optB88-vdW//rev-vdW-DF2 predicts that the reaction Mo(CO)6(gas) + 2 SiH3CH3(gas) ⟶ MoSi2(solid) + 6 CO(gas) + 2 H2(gas) + 2 CH4(gas) (remark: this method missed its lab check, putting depositions too far uphill) has a ZPE-uncorrected reaction energy (electronic energies only) of 3.20 eV, a ΔG_rxn (200 °C, each gas at 1 bar) of -1.35 eV, a ΔG_rxn (300 °C, each gas at 1 bar) of -2.24 eV and a ΔG_rxn (400 °C, each gas at 1 bar) of -3.11 eV.
rev-vdW-DF2//PBE0-D3(BJ) gives the gas-phase reaction Al(CH3CH(CH3)O)I2 → AlHI2 + CH3C(CH3)O (remark: not checked against measurements) a heat of reaction, ΔH, at 298 K of 166.4 kJ/mol.
transition-state theory on HSE06-D3(BJ)//r2SCAN+rVV10 gives MoOF4 adsorbed on OH-terminated a-MoO3 (4.1 OH/nm²) as a model for molybdenum native oxide (1.46 nm² periodic slab model) (remark: not checked against measurements; one patch of a glass that a learned potential made) an Arrhenius activation energy of molecular desorption at 250 °C of 0.74 eV, a log10 of the rate coefficient for molecular desorption in s⁻¹ at 150 °C of 8.0, a log10 of the rate coefficient for molecular desorption in s⁻¹ at 250 °C of 9.7, a log10 of the rate coefficient for molecular desorption in s⁻¹ at 350 °C of 10.9 and a log10 of the rate coefficient for molecular desorption in s⁻¹ at 450 °C of 11.7.
PBEsol predicts that the band of the symmetric C-H stretch of CH3 bonded to C (3 modes per cell) at the reacting site after the step Ge-H* + Hf(NEtMe)4 → Ge-Hf(NEtMe)3* + HNEtMe on H-terminated Ge(100)-(2×1) (one H per dimer atom) (slab model with a cell area of 1.3 nm²) (remark: the product may have lower forms) has an intensity-weighted band center in the harmonic approximation of 2950 cm-1.
PBEsol gives SrTiO3 in the perovskite structure with 1 La and 1 Al substituting for Sr and Ti, respectively, per 4 f.u. (lowest-energy configuration found, (001) film under -1% biaxial strain, space group P2, pseudocubic axes with a ≤ b) (remark: the same calculation in PBEsol on the r2SCAN+rVV10 structure missed its lab check; for one orientation of the dopants) an optical relative permittivity parallel to a of 5.64, an electronic dielectric constant ε_∞ along b of 5.78 and a c-axis electronic dielectric constant of 5.70.
HSE06 predicts that F on O's site in amorphous Ga-Zn oxide (Ga:Zn = 1:5) (mean over 3 sites with 2 Zn around the defect's anion, Fermi level at the conduction band minimum, against ½F2 and ½O2) (remark: a learned potential made the glass; not checked against measurements; some of its traps are shallow in r2SCAN, and may ionise in a larger cell) has a defect formation energy, q = -1 of 0.16 eV.
BEEF-vdW on rescaled rev-vdW-DF2 geometries gives W in place of one Ru atom 3.0 Å below the Ru(10-10) surface (remark: the same calculation in rev-vdW-DF2 missed its lab check on pure metals) a substitutional energy of W at the Ru site (μ_W and μ_Ru from the pure solids) of -0.43 eV and a segregation energy E_seg with respect to the same type of site at a depth of 4.6 Å (negative if this site is favoured) of -0.19 eV.
PBE0-D3(BJ) on r2SCAN+rVV10 geometries gives one CH4 molecule in low-density amorphous SiO2 (bottleneck of one cell, ring = 9 Si + 9 O, d(bottleneck center–nearest atom) = 2.6 Å in the unperturbed host, guest–host d_min = 2.38 Å for H···O) (remark: not checked against measurements; the glass is a bond-switching model) a permeation barrier (highest point on the lowest-barrier path through the glass, relative to the free gas) of 0.17 eV and a percolation barrier for diffusion through the glass, measured from the deepest site of 0.48 eV.
r2SCAN+rVV10//rev-vdW-DF2 predicts that MoF6* → MoF5* + F* on the Mo/N-terminated β-Mo2N(001) surface (remark: the same calculation in rev-vdW-DF2 missed its lab check; may include the slab's own magnetism; the barrier may be too low, as DFT didn't follow the whole path) has a barrier height from the adsorbed reactant to the transition state of 0.36 eV and a transition-state energy referenced to the vapor-phase reactant of -4.68 eV.
LAK on r2SCAN geometries predicts that an O atom (bonded to 2 In and 1 Ga; 2.85 Å from the defect) at an O vacancy (charge 0; the missing O was bonded to 1 In and 2 Ga; nearest metals Ga at 1.4 Å, Ga at 1.6 Å, In at 2.6 Å, In at 3.8 Å and In at 3.9 Å) in amorphous indium-gallium oxide (1:1 In:Ga) (remark: such values missed their lab check; a learned potential made the glass) has a ¹⁷O quadrupole coupling constant (C_Q) of 4.04 MHz.
r2SCAN-D4//ωB97X-D3(BJ) gives gas-phase abstraction from MoCl4 by atomic hydrogen to form MoCl3 and HCl (remark: the same calculation in ωB97M-V missed its lab check on activation energies) a ΔH‡ for the quartet channel at T = 298 K referenced to the isolated reactants of -16.2 kJ/mol.
PBEsol predicts that the anatase modification of TiO2 (epitaxial (101) film, +3% in-plane biaxial strain, C2/m symmetry) (remark: not checked against measurements) has a strain energy with respect to the stress-free structure of 50.7 meV per formula unit and a ½(σ_11 + σ_22) in the film plane (positive when tensile) of 7.6 GPa.
CCSD(T)//ωB97X-D3(BJ) predicts that the splitting of a free CuCl(N2) molecule into neutral Cu(N2) and Cl fragments (remark: not checked against measurements; a ligand is only loosely held, with no true bond) has an energy required to break the bond at T = 0 K of 4.94 eV.
PBEsol gives the band of the bend of SiH bonded to three Si (8 modes per cell) at the reacting site after the step SiHCl3(g) → SiCl3* + H* (at two bonded surface atoms (bare Si and bare Si)) on otherwise H-passivated (110) surface of Si (slab model with a cell area of 1.3 nm²) (remark: not checked against measurements; the product may have lower forms; rough, from few k-points) an IR intensity per cell summed over both in-plane directions of 2100 km/mol.
transition-state theory on ωB97M(2)//PBE0-D3(BJ) gives the gas-phase reaction WCl5 + SiH4 → WHCl4 + SiH3Cl (remark: not checked against measurements; spin-orbit coupling is treated only roughly) a base-10 logarithm of the per-molecule reaction rate in s⁻¹ at 200 °C and p(co-reactant) = 100 Pa of -3.9, a base-10 logarithm of the per-molecule reaction rate in s⁻¹ at 300 °C and p(co-reactant) = 100 Pa of -2.7 and a base-10 logarithm of the per-molecule reaction rate in s⁻¹ at 400 °C and p(co-reactant) = 100 Pa of -1.9.
transition-state theory on PBE0-D3(BJ)//ωB97M-V gives the gas-phase reaction Ir(C5Me5)(C2H4)2 + NH3 → Ir(NH2)(C2H4)2 + C5Me5H (remark: not checked against measurements; the saddle lies below the separated products; the barrier from the reactants' complex may be much higher) a base-10 logarithm of the per-molecule reaction rate in s⁻¹ at 200 °C and p(co-reactant) = 100 Pa of -19.9, a base-10 logarithm of the per-molecule reaction rate in s⁻¹ at 300 °C and p(co-reactant) = 100 Pa of -16.2 and a base-10 logarithm of the per-molecule reaction rate in s⁻¹ at 400 °C and p(co-reactant) = 100 Pa of -13.6.